Formula; Symmetry; Case; Theory; Result; measured
AuSe2; Pa-3; without spin polarization; optB86b-vdW; "crystal density 8.63 g cm⁻³; Fermi-level density of states 0.514 per eV per atom"; -
LaYRhAl4Si2; P4/nmm; -; r²SCAN; "crystal density 4.67 g cm⁻³; E_compound − E_competing phases 21 meV/atom; cohesive energy Ec 4.90 eV/atom; Fermi-level density of states 0.28 per eV per atom"; -
SiCN2; Pmn21; -; r²SCAN; "crystal density 3.16 g cm⁻³; E_compound − E_competing phases 711 meV/atom; cohesive energy Ec 5.51 eV/atom"; -
Re2Ru3Os2Ir5; Amm2; -; r²SCAN; "crystal density 19.86 g cm⁻³; E_compound − E_competing phases 63 meV/atom; cohesive energy Ec 7.24 eV/atom; Fermi-level density of states 0.81 per eV per atom"; -
YZnON; P3m1; -; r²SCAN; "crystal density 5.73 g cm⁻³; E_compound − E_competing phases 66 meV/atom; cohesive energy Ec 5.22 eV/atom"; -
BeAs2O6; C2; -; r²SCAN+rVV10; "crystal density 3.99 g cm⁻³; E_compound − E_competing phases 1 meV/atom; cohesive energy Ec 4.69 eV/atom"; -
MnFeSc2O6; Ibca; -; r²SCAN+U; "crystal density 4.37 g cm⁻³; E_compound − E_competing phases 47 meV/atom"; -
hexagonal ReB2; -; -; r²SCAN; "crystal density 12.68 g cm⁻³; E_compound − E_competing phases -92 meV/atom; cohesive energy Ec 7.10 eV/atom; Fermi-level density of states 0.20 per eV per atom"; density 12.68 g/cm³ (hexagonal, theoretical density)
Ta3Nb2Fe7; P-3m1; -; r²SCAN; "crystal density 10.96 g cm⁻³; E_compound − E_competing phases 28 meV/atom; cohesive energy Ec 5.82 eV/atom; Fermi-level density of states 0.72 per eV per atom"; -
Mg2Ru2O7; I4122; -; r²SCAN; "crystal density 4.93 g cm⁻³; E_compound − E_competing phases 116 meV/atom; cohesive energy Ec 4.94 eV/atom"; -
BiNi2TiO6; P212121; -; r²SCAN+U+rVV10; "crystal density 7.10 g cm⁻³; E_compound − E_competing phases 52 meV/atom"; -
Al(N3)3; Pm-3m; -; r²SCAN; "crystal density 1.06 g cm⁻³; E_compound − E_competing phases 602 meV/atom; cohesive energy Ec 4.41 eV/atom"; -
NbNi3P3; Pnma; -; r²SCAN+rVV10; "crystal density 6.63 g cm⁻³; E_compound − E_competing phases 95 meV/atom; cohesive energy Ec 5.20 eV/atom; Fermi-level density of states 0.34 per eV per atom"; -
Cs2Cm2O5; Imma; -; r²SCAN; "crystal density 7.82 g cm⁻³; E_compound − E_competing phases 87 meV/atom; cohesive energy Ec 4.95 eV/atom; Fermi-level density of states 0.13 per eV per atom"; -
DyNiPtO4; P2; -; r²SCAN+U; "crystal density 9.07 g cm⁻³; E_compound − E_competing phases 334 meV/atom"; -
WOSe; P312; -; r²SCAN+rVV10; crystal density 9.61 g cm⁻³; -
YCu3O6; C2/m; -; r²SCAN; "crystal density 5.44 g cm⁻³; E_compound − E_competing phases 77 meV/atom; cohesive energy Ec 4.70 eV/atom"; -
Nb8Fe15Ru; R-3m; -; PBEsol; "crystal density 9.17 g cm⁻³; E_compound − E_competing phases 21 meV/atom; Fermi-level density of states 1.35 per eV per atom"; -
U3N5; C2/c; -; r²SCAN; "crystal density 11.41 g cm⁻³; E_compound − E_competing phases 14 meV/atom; cohesive energy Ec 6.69 eV/atom"; -
NdPd3H4; C2; -; r²SCAN+rVV10; "crystal density 9.00 g cm⁻³; E_compound − E_competing phases 14 meV/atom; Fermi-level density of states 0.12 per eV per atom"; -
Ba2LuO3(O2); C2/m; -; r²SCAN; "crystal density 6.73 g cm⁻³; E_compound − E_competing phases 86 meV/atom; cohesive energy Ec 5.48 eV/atom; Fermi-level density of states 0.31 per eV per atom"; -
CoRhBi; P63/mmc; -; r²SCAN+rVV10; "crystal density 13.07 g cm⁻³; E_compound − E_competing phases 467 meV/atom; cohesive energy Ec 4.12 eV/atom; Fermi-level density of states 0.77 per eV per atom"; -
CaAl2F8; C2/m; -; r²SCAN; "crystal density 3.02 g cm⁻³; E_compound − E_competing phases 28 meV/atom; cohesive energy Ec 5.43 eV/atom"; -
ScPdAs; Pnma; -; r²SCAN; "crystal density 7.33 g cm⁻³; E_compound − E_competing phases -21 meV/atom; cohesive energy Ec 4.88 eV/atom; Fermi-level density of states 0.03 per eV per atom"; -
NiPtS2; P42/mmc; -; r²SCAN+rVV10; "crystal density 7.66 g cm⁻³; E_compound − E_competing phases 94 meV/atom; cohesive energy Ec 4.71 eV/atom; Fermi-level density of states 0.44 per eV per atom"; -
Pt3RhO5; P42/m; -; r²SCAN; "crystal density 11.40 g cm⁻³; E_compound − E_competing phases 57 meV/atom; cohesive energy Ec 4.67 eV/atom; Fermi-level density of states 0.27 per eV per atom"; -
LuAl3O6; P21/c; no spin; r²SCAN; "crystal density 6.16 g cm⁻³; cohesive energy Ec 6.65 eV/atom"; -
NbWS5; Pmn21; -; r²SCAN+rVV10; "crystal density 5.08 g cm⁻³; E_compound − E_competing phases 32 meV/atom; cohesive energy Ec 5.28 eV/atom; Fermi-level density of states 0.07 per eV per atom"; -
NiRh4Bi5; C2/c; -; r²SCAN+rVV10; "crystal density 12.30 g cm⁻³; E_compound − E_competing phases 33 meV/atom; cohesive energy Ec 4.25 eV/atom; Fermi-level density of states 0.61 per eV per atom"; -
CuNiRu2O6; C2/m; -; r²SCAN+U; "crystal density 6.07 g cm⁻³; E_compound − E_competing phases 193 meV/atom; Fermi-level density of states 0.12 per eV per atom"; -
Ge2MoS7; P2; -; r²SCAN+rVV10; "crystal density 3.32 g cm⁻³; E_compound − E_competing phases 65 meV/atom; cohesive energy Ec 4.04 eV/atom"; -
NaTiHg; P21/m; -; r²SCAN; "crystal density 6.72 g cm⁻³; E_compound − E_competing phases 61 meV/atom; cohesive energy Ec 2.20 eV/atom; Fermi-level density of states 0.63 per eV per atom"; -